Calculated properties

Q: What does r²SCAN+U give for CaZnMn<sub>3</sub>Si<sub>5</sub>O<sub>15</sub> (P-1)?
A: The electrons per atom (filled shells, O 2p) is 5.2 and the band centre from the valence band top (filled shells, O 2p) is -4.19 eV.

Q: What does r²SCAN+U give for MgV<sub>2</sub>O<sub>4</sub> (magnesium vanadium oxide) (P1)?
A: The elastic constant (C11) is 283 GPa, the elastic constant (C12) is 128 GPa, the elastic constant (C13) is 117 GPa, the elastic constant (C22) is 277 GPa, the elastic constant (C23) is 122 GPa and the elastic constant (C33) is 300 GPa.

Task: estimate the DFT (r2SCAN) result for LiAcPt<sub>2</sub>Ge<sub>2</sub> (lithium actinium platinum germanide) (P-3m1).
Answer: interband ε2 (3 eV) 7.3 and interband ε2 (5 eV) 8.0

Task: estimate the hybrid DFT (HSE06) result for Fr<sub>2</sub>RhO<sub>3</sub> (francium rhodium oxide) (Cmcm).
Answer: calculated band gap 2.02 eV

Task: estimate the DFT (r2SCAN) result for AuRh<sub>2</sub>Se<sub>4</sub> (gold rhodium selenide) (Fd-3m).
Answer: shear modulus 20.6 GPa, Young's modulus 57.8 GPa, Poisson ratio 0.41, density 8.17 g/cm³, hydrostatic bulk modulus 103 GPa and universal anisotropy index 0.01

Q: What does DFT (r2SCAN) give for VFeCoGe (vanadium iron cobalt germanide) (F-43m)?
A: The mean Bader basin volume (V) is 9.4 Å³, the mean Bader basin volume (Fe) is 11.8 Å³, the mean Bader basin volume (Co) is 11.6 Å³ and the mean Bader basin volume (Ge) is 13.9 Å³.

Task: estimate the DFT (r2SCAN) result for Ba<sub>2</sub>Au<sub>3</sub>P (barium gold phosphide) (Pmm2).
Answer: states at the Fermi level 0.35 per eV per atom

Q: What does DFT (r2SCAN) give for SrRu<sub>2</sub>P<sub>2</sub> (strontium ruthenium phosphide) (I4/mmm)?
A: The shear modulus is 53.5 GPa, the Young's modulus is 135 GPa, the Poisson ratio is 0.27, the density is 6.34 g/cm³, the hydrostatic bulk modulus is 83.2 GPa and the universal anisotropy index is 2.2.

Task: estimate the DFT (r2SCAN) result for the Mg-Ir-Zn compound MgIr<sub>2</sub>Zn<sub>6</sub> (R-3m).
Answer: interband ε2 (3 eV) 15 and interband ε2 (5 eV) 13

Task: estimate the DFT (r2SCAN) result for Ca2CuZn (Amm2) (remark: metallic, and in good metals electrons carry most of the heat).
Answer: bulk over shear modulus 2.30, longitudinal sound speed 4.08 km/s, transverse sound speed 2.14 km/s, mean sound speed 2.39 km/s, Debye temperature 244 K and minimum lattice thermal conductivity 0.54 W/(m K)

Q: What does r²SCAN+rVV10 give for the Mössbauer hyperfine parameters of 119Sn in HgSnPo (P4/nmm)?
A: The isomer shift against CaSnO3 or SnO2 (Sn) is 3.28 mm/s, the quadrupole splitting (Sn) is 0.60 mm/s, the field gradient Vzz (Sn) is -7.30 ×10²¹ V/m² and the field gradient's asymmetry (Sn) is 0.00.

Task: estimate the DFT (r2SCAN) result for NaPtF6 (R-3).
Answer: resistivity times mean free path along worst axis 274 ×10⁻¹⁶ Ω m² and spin polarisation of current -100 %

Task: estimate the DFT (r2SCAN) result for the V-Ni-Ru compound VNi<sub>4</sub>Ru (Cmcm).
Answer: nearest neighbours (Ni–Ni) 2.31 Å and nearest neighbours (V–Ru) 2.43 Å

Q: What does r²SCAN with spin–orbit coupling give for Rb2ZnP2Se6 (P-1)?
A: The r2SCAN gap with the coupling is 2.20 eV.

Task: estimate the DFT (r2SCAN) result for the Mössbauer hyperfine parameters of 193Ir in Ru-Ir compound RuIr (Pmma).
Answer: isomer shift against Ir metal (Ir) 0.70 mm/s

Q: What does r²SCAN+U give for Cu<sub>2</sub>V<sub>3</sub>(P<sub>5</sub>TeO<sub>20</sub>)(PO<sub>4</sub>) (P1)?
A: The field gradient Vzz (Te) is -31.0 ×10²¹ V/m² and the field gradient's asymmetry (Te) is 0.04.

Q: What does DFT (r2SCAN) give for the Mg-Ti-Co-Ir compound MgTiCoIr (F-43m)?
A: The mean Bader charge (Mg) is 1.59 e, the mean Bader charge (Ti) is 1.47 e, the mean Bader charge (Co) is -0.71 e and the mean Bader charge (Ir) is -2.36 e.

Task: estimate the r²SCAN+rVV10 result for KAmSiS4 (P21).
Answer: magnetisation 0.40 T

Task: estimate the DFT (r2SCAN) result for the Ba-Ir-Ga compound Ba<sub>3</sub>Ir<sub>4</sub>Ga<sub>4</sub> (I-43m).
Answer: permittivity at 633 nm (ε1) -0.47 and permittivity at 633 nm (ε2) 17

Q: What does DFT (r2SCAN) give for SrAgF<sub>6</sub> (strontium silver fluoride) (P-1)?
A: The elastic constant (C45) is -4.9 GPa, the elastic constant (C46) is -0.9 GPa and the elastic constant (C56) is 12.8 GPa.

Q: What does r²SCAN+rVV10 give for CuScCl4 (C2/c)?
A: The mean Bader basin volume (Cu) is 15.9 Å³, the mean Bader basin volume (Sc) is 9.7 Å³ and the mean Bader basin volume (Cl) is 28.3 Å³.

Q: What does DFT (r2SCAN) give for La<sub>2</sub>FeNi<sub>3</sub>As<sub>4</sub> (lanthanum iron nickel arsenide) (P-4m2)?
A: The plasma frequency is 2.27 eV, the rms Fermi velocity is 2.47 ×10⁵ m/s, the resistivity times mean free path is 28.5 ×10⁻¹⁶ Ω m², the lowest plasma frequency is 1.31 eV, the highest plasma frequency is 2.63 eV and the resistivity times mean free path along best axis is 22.6 ×10⁻¹⁶ Ω m².

Task: estimate the DFT (r2SCAN) result for Na<sub>2</sub>ZnAsH (P2<sub>1</sub>/m).
Answer: mean Bader charge (Na) 0.83 e, mean Bader charge (Zn) 0.46 e, mean Bader charge (As) -1.49 e and mean Bader charge (H) -0.63 e

Task: estimate the r²SCAN+U+rVV10 result for Fr<sub>3</sub>MnO<sub>4</sub> (francium manganese oxide) (Imm2).
Answer: electron density of states mass 17 m_e, effective density of conduction states at 300 K 1.8e+21 per cm³, distance to the next conduction band of its spin 0.00 eV, hole mass 12 m_e, hole density of states mass 13 m_e and effective density of valence states at 300 K 1.2e+21 per cm³